With HSE06 hybrid DFT, we obtain for Al_In in c-In₂O₃ (charge +1, spin 1/2, on the In site with 6 O at a mean 2.19 Å, about C2 symmetry, nucleus: In with 6 O at 2.16 to 2.33 Å, 2.33 Å from the atom with the most spin, mean of 2 alike) a NQCC of ¹¹⁵In of 181 MHz, a quadrupolar asymmetry parameter ηQ of 0.52, a ∫(ρ↑ − ρ↓) dV over the atom's Voronoi cell of -0.004 electrons, a site-projected net spin of s character (PAW sphere) of -0.002 electrons and a p-projected spin magnetization within the atom's PAW sphere of -0.003 electrons.
Calculations on N on O's site next to a vacancy of In in InGaZnO4 (P2/m) (Ga and Zn ordered in rows, charge 0, spin 1, on the In site with 6 O at a mean 2.19 Å and the O site with 1 Ga and 3 In at a mean 2.15 Å, about C1 symmetry, nucleus: In with 5 O at 2.09 to 2.26 Å and 1 N at 2.45 Å, 2.45 Å from the atom with the most spin) with PBEsol on HSE06 geometries yield a NQCC of ¹¹⁵In of 202 MHz and a ∫(ρ↑ − ρ↓) dV over the atom's Voronoi cell of 0.043 electrons.